Relaxed structures from a DFT study of Ga on Si's site at the Si core of the Lomer edge dislocation in SiC (F-43m)

They can include metastable forms and reference structures, such as a clean host or a free molecule. Learned potentials proposed many of the starting structures, and made any amorphous part.

The defect in the dipole's cell (C280GaSi279, charge +1), relaxed in r2SCAN:
560
Lattice="15.3561 -15.482 -1.5404 15.3562 15.482 1.5401 0 0 12.3218" pbc="T T T"
Si 15.315 -13.823 0.001
C 13.913 -12.656 0.001
C 16.964 -12.729 0.001
Si 15.749 -9.399 0.001
Si 18.828 -9.441 0.003
Si 12.738 -9.322 0.001
Si 9.729 -9.209 0.001
C 20.433 -8.358 -0.001
C 14.275 -8.267 0
C 17.311 -8.304 0.001
C 8.187 -8.195 0
C 11.27 -8.208 0.001
Si 6.647 -5.16 -0.001
Si 9.727 -5.159 0
Si 12.734 -5.07 0
Si 15.73 -4.988 0
Si 18.82 -4.95 -0.001
Si 21.965 -4.883 -0.001
Si 25.12 -4.882 0
C 8.185 -4.176 -0.001
C 5.172 -4.06 0
C 11.196 -4.056 -0.001
C 14.163 -3.904 -0.001
C 17.213 -3.86 -0.001
C 20.338 -3.792 -0.001
C 26.747 -3.791 0.001
C 23.542 -3.694 0
Si 7.022 -1.042 0.011
Si 9.329 -1.027 0
Si 4.188 -0.674 0.011
Si 12.19 -0.668 0
Si 1.13 -0.582 0
Si 15.245 -0.58 -0.001
Si 18.352 -0.516 -0.001
Si 28.732 -0.519 0.001
Si 21.547 -0.367 -0.001
Si 25.536 -0.369 0.001
C 5.853 0.33 0.077
C 15.066 -14.907 1.541
Si 14.075 -11.568 1.541
Si 17.127 -11.635 1.541
C 18.759 -10.563 1.541
C 15.663 -10.493 1.54
C 12.676 -10.377 1.541
Si 8.187 -7.182 1.54
Si 11.274 -7.186 1.541
Si 14.288 -7.196 1.54
Si 17.325 -7.192 1.541
Si 20.436 -7.207 1.539
Si 23.543 -7.211 1.54
C 6.639 -6.176 1.54
C 9.734 -6.176 1.54
C 12.778 -6.118 1.54
C 15.786 -6.082 1.54
C 18.867 -6.077 1.539
C 21.987 -6.037 1.54
Si 8.189 -3.177 1.541
Si 5.245 -3.023 1.542
Si 11.123 -3.012 1.539
Si 14.038 -2.818 1.54
Si 17.094 -2.758 1.539
Si 20.254 -2.668 1.539
Si 26.83 -2.669 1.541
Si 23.542 -2.54 1.54
C 9.602 -2.045 1.539
C 3.919 -1.764 1.546
C 12.444 -1.754 1.539
C 15.463 -1.668 1.539
C 18.558 -1.611 1.539
C 28.527 -1.612 1.541
C 21.77 -1.481 1.539
C 25.315 -1.481 1.541
Si 6.222 1.414 1.544
Si 10.135 1.441 1.539
Si 3.053 1.596 1.539
Si 13.324 1.6 1.539
Si 16.415 1.662 1.539
Si 19.437 1.756 1.539
Si 27.648 1.754 1.542
Si 22.254 2.081 1.539
Si 24.831 2.08 1.541
C 8.202 2.407 1.538
C 4.771 2.65 1.543
C 11.598 2.656 1.54
C 14.764 2.756 1.54
C 17.816 2.828 1.54
C 20.702 3.046 1.54
C 26.384 3.044 1.541
C 23.543 3.32 1.54
Si 6.626 5.936 1.535
Si 9.761 5.951 1.542
Si 12.905 6.042 1.541
Si 15.983 6.084 1.54
Si 18.992 6.161 1.54
Si 22.001 6.273 1.54
C 8.189 7.108 1.54
C 11.304 7.135 1.544
C 14.419 7.178 1.541
C 17.455 7.216 1.541
C 20.46 7.274 1.54
Si 18.992 10.408 1.54
Si 12.91 10.533 1.541
Si 15.998 10.492 1.541
C 14.516 11.623 1.541
C 17.564 11.576 1.541
C 6.767 -2.064 1.55
Si 15.316 -13.823 3.081
C 13.914 -12.656 3.081
C 16.968 -12.729 3.08
Si 15.749 -9.399 3.081
Si 18.83 -9.444 3.08
Si 12.739 -9.322 3.081
Si 9.729 -9.209 3.081
C 20.432 -8.356 3.08
C 14.276 -8.267 3.08
C 17.313 -8.306 3.08
C 8.187 -8.195 3.08
C 11.27 -8.208 3.081
Si 6.647 -5.162 3.08
Si 9.729 -5.161 3.081
Si 12.735 -5.071 3.08
Si 15.731 -4.988 3.08
Si 18.821 -4.95 3.08
Si 21.965 -4.882 3.08
Si 25.119 -4.882 3.081
C 8.188 -4.18 3.082
C 5.171 -4.064 3.083
C 11.198 -4.057 3.08
C 14.163 -3.904 3.08
C 17.214 -3.86 3.079
C 20.338 -3.791 3.08
C 26.747 -3.791 3.081
C 23.542 -3.694 3.08
Si 7.033 -1.046 3.082
Si 9.337 -1.039 3.081
Si 4.181 -0.681 3.082
Si 12.193 -0.674 3.08
Si 1.129 -0.584 3.081
Si 15.246 -0.581 3.079
Si 18.352 -0.516 3.079
Si 28.733 -0.518 3.081
Si 21.548 -0.367 3.08
Si 25.537 -0.369 3.081
C 5.897 0.375 3.096
C 10.475 0.379 3.081
C 2.799 0.514 3.081
C 13.575 0.517 3.08
C 16.663 0.577 3.08
C 19.76 0.672 3.079
C 27.326 0.671 3.081
C 22.725 1.067 3.08
C 24.36 1.065 3.081
Si 8.191 3.574 3.077
Si 4.91 3.758 3.08
Si 11.467 3.762 3.08
Si 14.606 3.85 3.08
Si 17.655 3.916 3.079
Si 20.608 4.097 3.08
Si 26.478 4.096 3.082
Si 23.543 4.284 3.081
C 6.598 4.778 3.08
C 9.781 4.784 3.081
C 12.972 4.921 3.081
C 16.067 4.991 3.08
C 19.054 5.106 3.08
C 22.013 5.268 3.08
C 25.073 5.268 3.081
Si 11.297 8.28 3.082
Si 14.405 8.289 3.081
Si 17.441 8.284 3.08
Si 20.456 8.295 3.08
C 9.742 9.446 3.081
C 12.865 9.409 3.082
C 15.943 9.399 3.081
C 18.95 9.362 3.081
Si 14.635 12.722 3.081
Si 17.689 12.656 3.083
C 16.265 13.813 3.081
C 15.067 -14.907 4.621
Si 14.075 -11.568 4.621
Si 17.126 -11.634 4.621
C 18.759 -10.563 4.62
C 15.664 -10.493 4.62
C 12.676 -10.377 4.621
Si 8.187 -7.183 4.621
Si 11.275 -7.187 4.621
Si 14.288 -7.197 4.62
Si 17.325 -7.192 4.619
Si 20.437 -7.207 4.621
Si 23.543 -7.211 4.621
C 6.639 -6.177 4.621
C 9.735 -6.177 4.621
C 12.778 -6.118 4.62
C 15.786 -6.082 4.619
C 18.867 -6.077 4.62
C 21.987 -6.037 4.62
Si 8.188 -3.176 4.622
Si 5.248 -3.022 4.621
Si 11.124 -3.015 4.621
Si 14.038 -2.82 4.62
Si 17.094 -2.759 4.62
Si 20.254 -2.668 4.62
Si 26.83 -2.669 4.621
Si 23.542 -2.54 4.621
C 6.767 -2.055 4.622
C 9.603 -2.048 4.622
C 3.926 -1.76 4.621
C 12.444 -1.755 4.621
C 15.463 -1.668 4.62
C 18.558 -1.611 4.62
C 28.528 -1.612 4.622
C 21.77 -1.481 4.62
C 25.315 -1.481 4.621
Si 6.241 1.433 4.621
Si 10.136 1.438 4.621
Si 3.055 1.597 4.621
Si 13.323 1.6 4.62
Si 16.414 1.662 4.62
Si 19.436 1.756 4.619
Si 27.649 1.754 4.622
Si 22.254 2.082 4.62
Si 24.831 2.08 4.621
C 8.19 2.408 4.621
C 4.78 2.653 4.621
C 11.595 2.655 4.621
C 14.763 2.756 4.62
C 17.816 2.828 4.62
C 20.702 3.046 4.62
C 26.384 3.045 4.621
C 23.543 3.32 4.621
Si 6.624 5.941 4.621
Si 9.754 5.944 4.621
Si 12.902 6.04 4.621
Si 15.981 6.084 4.62
Si 18.991 6.161 4.62
Si 22.001 6.274 4.62
C 8.187 7.109 4.621
C 11.3 7.13 4.621
C 14.417 7.177 4.621
C 17.453 7.215 4.62
C 20.46 7.274 4.62
Si 18.991 10.405 4.622
Si 12.91 10.533 4.622
Si 15.996 10.49 4.622
C 14.515 11.623 4.622
C 17.562 11.572 4.622
C 5.896 0.375 6.146
Si 15.315 -13.823 6.162
C 13.913 -12.656 6.161
C 16.965 -12.729 6.16
Si 15.749 -9.398 6.16
Si 18.828 -9.441 6.158
Si 12.738 -9.322 6.162
Si 9.729 -9.209 6.161
C 20.433 -8.358 6.161
C 14.275 -8.266 6.161
C 17.311 -8.304 6.159
C 8.187 -8.195 6.161
C 11.27 -8.208 6.162
Si 6.647 -5.162 6.162
Si 9.729 -5.162 6.162
Si 12.735 -5.071 6.161
Si 15.731 -4.988 6.16
Si 18.82 -4.95 6.16
Si 21.965 -4.883 6.161
Si 25.12 -4.882 6.161
C 8.188 -4.18 6.161
C 5.171 -4.064 6.16
C 11.198 -4.057 6.162
C 14.163 -3.904 6.16
C 17.214 -3.86 6.16
C 20.338 -3.792 6.16
C 26.747 -3.791 6.161
C 23.542 -3.694 6.161
Si 7.033 -1.045 6.16
Si 9.337 -1.038 6.163
Si 4.181 -0.68 6.16
Si 12.193 -0.673 6.161
Si 1.129 -0.584 6.162
Si 15.246 -0.581 6.16
Si 18.352 -0.517 6.16
Si 28.733 -0.518 6.162
Si 21.547 -0.367 6.16
Si 25.537 -0.368 6.162
C 10.475 0.379 6.162
C 2.798 0.514 6.161
C 13.575 0.517 6.16
C 16.663 0.577 6.16
C 19.76 0.672 6.16
C 27.326 0.671 6.162
C 22.725 1.066 6.16
C 24.36 1.066 6.161
Si 8.191 3.574 6.165
Si 4.91 3.758 6.162
Si 11.467 3.762 6.162
Si 14.606 3.85 6.161
Si 17.655 3.916 6.16
Si 20.608 4.097 6.16
Si 26.478 4.096 6.162
Si 23.543 4.284 6.161
C 6.598 4.778 6.162
C 9.781 4.784 6.161
C 12.972 4.922 6.161
C 16.067 4.991 6.161
C 19.054 5.106 6.16
C 22.013 5.268 6.161
C 25.073 5.268 6.161
Si 11.297 8.28 6.16
Si 14.404 8.288 6.161
Si 17.44 8.283 6.161
Si 20.456 8.294 6.16
C 9.742 9.446 6.161
C 12.865 9.409 6.161
C 15.941 9.398 6.161
C 18.949 9.36 6.161
Si 14.635 12.722 6.162
Si 17.689 12.656 6.161
C 16.266 13.813 6.162
C 15.063 -14.908 7.702
Si 14.073 -11.568 7.702
Si 17.125 -11.635 7.701
C 18.751 -10.555 7.694
C 15.661 -10.492 7.701
C 12.675 -10.377 7.702
Si 8.187 -7.182 7.702
Si 11.274 -7.187 7.702
Si 14.288 -7.197 7.701
Si 17.325 -7.193 7.7
Si 20.436 -7.208 7.702
Si 23.544 -7.211 7.702
C 6.639 -6.176 7.702
C 9.734 -6.176 7.703
C 12.778 -6.118 7.701
C 15.786 -6.082 7.7
C 18.866 -6.077 7.701
C 21.988 -6.038 7.701
Si 8.189 -3.177 7.702
Si 5.245 -3.022 7.7
Si 11.123 -3.012 7.703
Si 14.037 -2.819 7.701
Si 17.094 -2.759 7.7
Si 20.254 -2.668 7.7
Si 26.83 -2.669 7.702
Si 23.542 -2.54 7.701
C 6.768 -2.064 7.694
C 9.601 -2.045 7.705
C 3.919 -1.764 7.696
C 12.444 -1.754 7.702
C 15.463 -1.668 7.7
C 18.557 -1.612 7.7
C 28.527 -1.612 7.702
C 21.77 -1.481 7.7
C 25.315 -1.481 7.702
Si 6.221 1.414 7.698
Si 10.135 1.441 7.704
Si 3.053 1.596 7.703
Si 13.324 1.601 7.702
Si 16.415 1.662 7.7
Si 19.437 1.756 7.7
Si 27.648 1.754 7.702
Si 22.254 2.081 7.7
Si 24.831 2.08 7.702
C 8.202 2.407 7.705
C 4.772 2.651 7.699
C 11.598 2.656 7.701
C 14.764 2.756 7.701
C 17.816 2.828 7.7
C 20.702 3.046 7.7
C 26.384 3.045 7.702
C 23.543 3.32 7.701
Si 6.626 5.936 7.706
Si 9.761 5.951 7.7
Si 12.905 6.041 7.701
Si 15.983 6.084 7.701
Si 18.992 6.161 7.7
Si 22.001 6.274 7.701
C 8.189 7.108 7.702
C 11.304 7.134 7.699
C 14.419 7.178 7.701
C 17.455 7.216 7.702
C 20.461 7.274 7.701
Si 18.991 10.405 7.701
Si 12.91 10.533 7.701
Si 15.996 10.49 7.701
C 14.515 11.622 7.702
C 17.562 11.572 7.7
Si 15.311 -13.824 9.242
C 13.907 -12.656 9.242
C 16.948 -12.731 9.241
Si 15.749 -9.399 9.241
Si 18.829 -9.445 9.241
Si 12.738 -9.322 9.242
Si 9.729 -9.209 9.242
C 20.433 -8.358 9.241
C 14.275 -8.267 9.241
C 17.311 -8.305 9.241
C 8.187 -8.195 9.242
C 11.27 -8.208 9.242
Si 6.646 -5.16 9.243
Si 9.726 -5.159 9.243
Si 12.734 -5.07 9.242
Si 15.73 -4.988 9.241
Si 18.82 -4.95 9.241
Si 21.965 -4.883 9.241
Si 25.12 -4.882 9.242
C 8.185 -4.176 9.244
C 5.172 -4.06 9.243
C 11.196 -4.056 9.243
C 14.162 -3.904 9.241
C 17.213 -3.86 9.24
C 20.338 -3.792 9.241
C 26.747 -3.791 9.242
C 23.542 -3.694 9.241
Si 7.022 -1.043 9.232
Si 9.329 -1.027 9.244
Si 4.188 -0.673 9.231
Si 12.19 -0.668 9.243
Si 1.129 -0.582 9.243
Si 15.245 -0.58 9.241
Si 18.352 -0.516 9.24
Si 28.732 -0.519 9.242
Si 21.547 -0.367 9.24
Si 25.537 -0.369 9.242
C 5.853 0.33 9.164
C 10.476 0.385 9.245
C 2.79 0.515 9.242
C 13.576 0.518 9.241
C 16.664 0.577 9.24
C 19.76 0.672 9.24
C 27.324 0.671 9.242
C 22.725 1.066 9.241
C 24.36 1.065 9.242
Si 8.229 3.578 9.248
Si 4.902 3.75 9.248
Si 11.477 3.766 9.242
Si 14.61 3.851 9.241
Si 17.657 3.916 9.24
Si 20.609 4.097 9.24
Si 26.477 4.095 9.242
Si 23.543 4.284 9.241
C 6.604 4.768 9.247
C 9.798 4.8 9.234
C 12.979 4.925 9.24
C 16.07 4.992 9.241
C 19.056 5.106 9.241
C 22.014 5.268 9.241
C 25.074 5.268 9.242
Si 11.298 8.28 9.241
Si 14.406 8.289 9.242
Si 17.442 8.284 9.242
Si 20.456 8.295 9.241
C 9.743 9.446 9.242
C 12.866 9.409 9.242
C 15.943 9.399 9.242
C 18.951 9.362 9.242
Si 14.635 12.722 9.242
Si 17.688 12.656 9.239
C 16.265 13.813 9.242
C 15.063 -14.908 10.783
Si 14.073 -11.569 10.783
Si 17.125 -11.636 10.782
C 18.751 -10.556 10.788
C 15.66 -10.492 10.782
C 12.675 -10.377 10.782
Si 8.187 -7.183 10.782
Si 11.274 -7.187 10.783
Si 14.288 -7.197 10.782
Si 17.325 -7.193 10.782
Si 20.436 -7.208 10.781
Si 23.544 -7.211 10.781
C 6.639 -6.176 10.782
C 9.734 -6.176 10.782
C 12.778 -6.118 10.781
C 15.786 -6.082 10.781
C 18.866 -6.077 10.781
C 21.988 -6.038 10.781
Si 8.184 -3.169 10.783
Si 5.245 -3.015 10.782
Si 11.121 -3.01 10.782
Si 14.037 -2.817 10.781
Si 17.093 -2.758 10.781
Si 20.254 -2.668 10.781
Si 26.83 -2.669 10.782
Si 23.542 -2.54 10.781
C 6.764 -2.046 10.783
C 9.599 -2.042 10.783
C 3.926 -1.751 10.782
C 12.443 -1.753 10.782
C 15.463 -1.668 10.781
C 18.557 -1.612 10.78
C 28.527 -1.612 10.782
C 21.77 -1.481 10.781
C 25.315 -1.481 10.782
Ga 6.339 1.453 10.782
Si 10.143 1.469 10.783
Si 3.058 1.606 10.782
Si 13.329 1.605 10.782
Si 16.417 1.663 10.781
Si 19.438 1.756 10.78
Si 27.645 1.753 10.783
Si 22.254 2.081 10.781
Si 24.831 2.079 10.782
C 8.343 2.45 10.782
C 4.683 2.694 10.781
C 11.62 2.659 10.782
C 14.771 2.757 10.781
C 17.819 2.828 10.781
C 20.703 3.046 10.781
C 26.382 3.045 10.782
C 23.544 3.32 10.781
Si 6.627 5.935 10.782
Si 9.762 5.95 10.782
Si 12.907 6.042 10.782
Si 15.984 6.084 10.782
Si 18.993 6.161 10.781
Si 22.001 6.273 10.781
C 8.19 7.109 10.782
C 11.305 7.134 10.782
C 14.421 7.179 10.782
C 17.455 7.216 10.782
C 20.461 7.274 10.782
Si 18.993 10.408 10.783
Si 12.911 10.533 10.782
Si 15.998 10.492 10.782
C 14.516 11.623 10.782
C 17.564 11.576 10.782
C 10.477 0.385 12.32
C 2.79 0.515 12.322
C 13.576 0.518 12.321
C 16.664 0.576 12.321
C 19.76 0.672 12.321
C 27.324 0.671 12.323
C 22.725 1.066 12.321
C 24.36 1.065 12.322
Si 8.229 3.578 12.316
Si 4.902 3.75 12.315
Si 11.477 3.766 12.322
Si 14.61 3.851 12.321
Si 17.657 3.916 12.321
Si 20.608 4.097 12.321
Si 26.477 4.095 12.323
Si 23.543 4.284 12.322
C 6.604 4.768 12.317
C 9.798 4.8 12.33
C 12.979 4.925 12.323
C 16.07 4.992 12.322
C 19.056 5.106 12.321
C 22.014 5.268 12.321
C 25.073 5.268 12.322
Si 11.298 8.28 12.323
Si 14.406 8.289 12.323
Si 17.442 8.284 12.322
Si 20.456 8.294 12.322
C 9.743 9.446 12.322
C 12.866 9.409 12.323
C 15.943 9.4 12.323
C 18.951 9.362 12.322
Si 14.636 12.722 12.323
Si 17.693 12.663 12.322
C 16.265 13.814 12.323
